Computed values

Formula & Case & Functional & Remark & Ec,int from the path's maximum slope, forward direction [MV/cm] & Ec,int from the path's maximum slope, backward direction [MV/cm] \\
\hline
wurtzite AlN with In on 8.33% of the cation sites & (0001) film at -3% biaxial strain, one quasi-random Al44In4N48 cell, uniform polarization reversal through the layered hexagonal structure & DFT (LDA) & the same calculation in r2SCAN+rVV10 missed its lab check; real films switch at far lower fields & 56.2 & 55.8 \\
polar orthorhombic (Pca21) Hf0.5Zr0.5O2 with Y on 6.25% of the cation sites and compensating vacancies on 1.56% of the O sites & (111) thin film, in-plane biaxial strain +3%, one Hf15Zr15Y2O63 quasirandom supercell, homogeneous ferroelectric switching with the path passing through the tetragonal polymorph & r2SCAN+rVV10 & this method missed its lab check; the tetragonal structure is distorted; real films switch at far lower fields & 15.2 & 7.1 \\
noncentrosymmetric orthorhombic Pca2₁ polymorph of Hf0.5Zr0.5O2 & (001) film, -3% biaxial strain, Hf16Zr16O64 SQS cell, homogeneous polarization switching with polar and spacer layers interchanged & DFT (LDA) & the same calculation in r2SCAN+rVV10 missed its lab check; real films switch at far lower fields & 15.5 & 15.4 \\
polar orthorhombic (Pca21) Hf0.5Zr0.5O2 with Fe on 6.25% of the cation sites and compensating vacancies on 1.56% of the O sites & zero pressure, single Hf15Zr15Fe2O63 SQS realization, uniform (no nucleation or domain walls) switching via Pbcm with through-plane O displacement past the cations & DFT (LDA) & the same calculation in r2SCAN+rVV10 missed its lab check; real films switch at far lower fields & 14.5 & 14.6 \\
polar orthorhombic (Pca21) Hf0.5Zr0.5O2 with Bi on 12.5% of the cation sites and compensating vacancies on 3.12% of the O sites & stress-free, one quasi-random Hf14Zr14Bi4O62 cell, uniform polarization reversal through the tetragonal structure & DFT-r2SCAN & the same calculation in r2SCAN+rVV10 missed its lab check; real films switch at far lower fields & 10.2 & 8.7 \\
wurtzite AlN with 4.17% Mg on the cation sublattice and 4.17% O on the anion sublattice & stress-free, single Al46Mg2N46O2 special quasirandom structure, collective polarization reversal through the hexagonal-BN-like intermediate & DFT-PBEsol & the same calculation in r2SCAN+rVV10 missed its lab check; real films switch at far lower fields & 25.2 & 25.3 \\
w-ZnO:Mg with Mg at 58.3% of cation sites & stress-free, single Mg28Zn20O48 special quasirandom structure, collective polarization reversal through the hexagonal-BN-like intermediate & r2SCAN+rVV10 & this method missed its lab check; real films switch at far lower fields & 8.5 & 8.5 \\
w-Al0.75Sc0.25N:La with La at 4.17% of cation sites & stress-free, single Al34Sc12La2N48 special quasirandom structure, collective polarization reversal through the hexagonal-BN-like intermediate & r2SCAN+rVV10 & this method missed its lab check; real films switch at far lower fields & 20.9 & 20.2 \\
Pca2₁ Hf0.5Zr0.5O2 with 6.25% Gd on cation sites and 3.12% F on anion sites & zero stress, single Hf15Zr15Gd2O62F2 SQS cell, homogeneous polarization switching with polar and spacer layers interchanged & DFT-PBEsol & the same calculation in r2SCAN+rVV10 missed its lab check; real films switch at far lower fields & 12.5 & 8.0 \\
w-Al0.75Sc0.25N:Ga with Ga at 16.7% of cation sites & stress-free, single Al28Sc12Ga8N48 special quasirandom structure, collective polarization reversal through the hexagonal-BN-like intermediate & DFT-PBEsol & the same calculation in r2SCAN+rVV10 missed its lab check; real films switch at far lower fields & 17.2 & 16.9 \\
polar orthorhombic (Pca21) ZrO2 with Ti on 6.25% of the cation sites & stress-free, one quasi-random Zr30Ti2O64 cell, uniform polarization reversal with oxygen crossing the cation planes, through Pbcm & DFT-r2SCAN & the same calculation in r2SCAN+rVV10 missed its lab check; real films switch at far lower fields & 13.4 & 13.3 \\
polar orthorhombic (Pca21) ZrO2 with Sr on 3.12% of the cation sites and compensating vacancies on 1.56% of the O sites & (001) film at 0% biaxial strain, one quasi-random Zr31SrO63 cell, uniform polarization reversal with oxygen crossing the cation planes, through Pbcm & DFT (LDA) & the same calculation in r2SCAN+rVV10 missed its lab check; real films switch at far lower fields & 15.5 & 15.5 \\
Pca2₁ ZrO2 with Ge on 6.25% of cation sites, the dopants filling neighbouring cation planes one after another along b & stress-free Zr30Ge2O64 supercell, uniform polarization switching with interchange of the polar and nonpolar layers & DFT-PBEsol & the same calculation in r2SCAN+rVV10 missed its lab check; real films switch at far lower fields & 7.6 & 7.7 \\
Pca2₁ ZrO2 with 12.5% Sc on cation sites and 6.25% F on anion sites & zero pressure, single Zr28Sc4O60F4 SQS realization, uniform (no nucleation or domain walls) switching via Pbcm with through-plane O displacement past the cations & DFT-r2SCAN & the same calculation in r2SCAN+rVV10 missed its lab check; real films switch at far lower fields & 13.5 & 13.5 \\
polar orthorhombic (Pca21) Hf0.5Zr0.5O2 with Ca on 3.12% of the cation sites and compensating vacancies on 1.56% of the O sites & (001) film at -3% biaxial strain, one quasi-random Zr16Hf15CaO63 cell, uniform polarization reversal through the tetragonal structure & DFT (LDA) & the same calculation in r2SCAN+rVV10 missed its lab check; real films switch at far lower fields & 9.4 & 8.2 \\
polar o-HfO2 co-doped on the cation sublattice with Lu (12.5%) and Nb (12.5%) & zero pressure, single Hf24Lu4Nb4O64 SQS realization, uniform (no nucleation or domain walls) switching via Pbcm with through-plane O displacement past the cations & r2SCAN+rVV10 & this method missed its lab check; real films switch at far lower fields & 16.8 & 17.2 \\
polar orthorhombic (Pca21) Hf0.5Zr0.5O2 with Si on 6.25% of the cation sites & (111) film at -1% biaxial strain, one quasi-random Hf15Zr15Si2O64 cell, uniform polarization reversal through the tetragonal structure & r2SCAN+rVV10 & this method missed its lab check; the path passes a structure below both polar states; the tetragonal structure is distorted; real films switch at far lower fields & 11.7 & 9.8 \\
wurtzite GaN with Sr on 8.33% of the cation sites and Sn on 8.33% of the cation sites & stress-free, one quasi-random Ga40Sr4Sn4N48 cell, uniform polarization reversal through the layered hexagonal structure & r2SCAN+rVV10 & this method missed its lab check; real films switch at far lower fields & 39.0 & 36.2 \\
polar orthorhombic (Pca21) ZrO2 with Cd on 6.25% of the cation sites and compensating vacancies on 3.12% of the O sites & stress-free, one quasi-random Zr30Cd2O62 cell, uniform polarization reversal through the tetragonal structure & DFT-PBEsol & the same calculation in r2SCAN+rVV10 missed its lab check; real films switch at far lower fields & 7.9 & 3.5 \\
polar orthorhombic Hf0.5Zr0.5O2 (space group 29) with a cation-site Ce fraction of 6.25% & (111) thin film, in-plane biaxial strain +2%, one Hf15Zr15Ce2O64 quasirandom supercell, homogeneous ferroelectric switching with the path passing through the tetragonal polymorph & DFT-PBEsol & the same calculation in r2SCAN+rVV10 missed its lab check; the tetragonal structure is distorted; real films switch at far lower fields & 9.4 & 8.8 \\
polar orthorhombic (Pca21) HfO2 with Sr on 3.12% of the cation sites and compensating vacancies on 1.56% of the O sites & (001) film at -1% biaxial strain, one quasi-random Hf31SrO63 cell, uniform polarization reversal with oxygen crossing the cation planes, through Pbcm & DFT-r2SCAN & the same calculation in r2SCAN+rVV10 missed its lab check; real films switch at far lower fields & 21.0 & 20.3 \\
polar orthorhombic (Pca21) ZrO2 with La on 6.25% of the cation sites and compensating vacancies on 1.56% of the O sites & zero stress, single Zr30La2O63 SQS cell, homogeneous polarization switching with polar and spacer layers interchanged & DFT-PBEsol & the same calculation in r2SCAN+rVV10 missed its lab check; real films switch at far lower fields & 7.8 & 2.6 \\
polar orthorhombic Hf0.5Zr0.5O2 (space group 29) with a cation-site Ti fraction of 6.25% & (111)-oriented film at +2% epitaxial strain, biaxial, one Hf15Zr15Ti2O64 special quasirandom structure, uniform switching through the Pbcm phase, oxygen ions passing through the cation planes & DFT (LDA) & the same calculation in r2SCAN+rVV10 missed its lab check; real films switch at far lower fields & 15.8 & 17.5 \\
wurtzite Al0.67Sc0.33N with Gd on 12.5% of the cation sites & stress-free, one quasi-random Al26Sc16Gd6N48 cell, uniform polarization reversal through the layered hexagonal structure & DFT (LDA) & the same calculation in r2SCAN+rVV10 missed its lab check; real films switch at far lower fields & 10.2 & 9.4 \\
polar orthorhombic (Pca21) HfO2 with Ca on 3.12% of the cation sites and compensating vacancies on 1.56% of the O sites & (001) thin film, in-plane biaxial strain -1%, one Hf31CaO63 quasirandom supercell, homogeneous ferroelectric switching with the path passing through the tetragonal polymorph & r2SCAN+rVV10 & this method missed its lab check; real films switch at far lower fields & 15.2 & 12.5 \\
Al0.67Sc0.33N (wurtzite), Ca content 4.17% and Si content 4.17% of cation sites & stress-free, single Al28Sc16Si2Ca2N48 special quasirandom structure, collective polarization reversal through the hexagonal-BN-like intermediate & r2SCAN+rVV10 & this method missed its lab check; real films switch at far lower fields & 13.5 & 13.1 \\
w-GaN:Y with Y at 8.33% of cation sites & (0001)-oriented film at -1% epitaxial strain, biaxial, one Ga44Y4N48 special quasirandom structure, uniform switching through the hexagonal layered (h-BN-type) phase & DFT-PBEsol & the same calculation in r2SCAN+rVV10 missed its lab check; real films switch at far lower fields & 42.6 & 42.6 \\
polar orthorhombic (Pca21) HfO2 with Si on 6.25% of the cation sites & (111) film at -1% biaxial strain, one quasi-random Hf30Si2O64 cell, uniform polarization reversal through the tetragonal structure & DFT (LDA) & the same calculation in r2SCAN+rVV10 missed its lab check; the tetragonal structure is distorted; real films switch at far lower fields & 12.5 & 12.1 \\
polar orthorhombic (Pca21) ZrO2 with Ba on 3.12% of the cation sites and compensating vacancies on 1.56% of the O sites & (001)-oriented film at +2% epitaxial strain, biaxial, one Zr31BaO63 special quasirandom structure, uniform switching through the Pbcm phase, oxygen ions passing through the cation planes & DFT-PBEsol & the same calculation in r2SCAN+rVV10 missed its lab check; real films switch at far lower fields & 14.3 & 14.3 \\
polar orthorhombic (Pca21) Hf0.5Zr0.5O2 with Ga on 6.25% of the cation sites and compensating vacancies on 1.56% of the O sites & (111) thin film, in-plane biaxial strain 0%, one Hf15Zr15Ga2O63 quasirandom supercell, homogeneous ferroelectric switching with the path passing through the tetragonal polymorph & r2SCAN+rVV10 & this method missed its lab check; the tetragonal structure is distorted; real films switch at far lower fields & 8.2 & 4.6 \\
polar orthorhombic ZrO2 (space group 29) with a cation-site Ce fraction of 6.25% & (111) thin film, in-plane biaxial strain 0%, one Zr30Ce2O64 quasirandom supercell, homogeneous ferroelectric switching with the path passing through the tetragonal polymorph & DFT (LDA) & the same calculation in r2SCAN+rVV10 missed its lab check; real films switch at far lower fields & 8.2 & 8.2 \\
polar o-Hf0.5Zr0.5O2 co-doped on the cation sublattice with Ga (3.12%) and Ta (3.12%) & zero pressure, single Hf15Zr15GaTaO64 SQS realization, uniform (no nucleation or domain walls) switching via Pbcm with through-plane O displacement past the cations & DFT (LDA) & the same calculation in r2SCAN+rVV10 missed its lab check; real films switch at far lower fields & 14.9 & 14.6 \\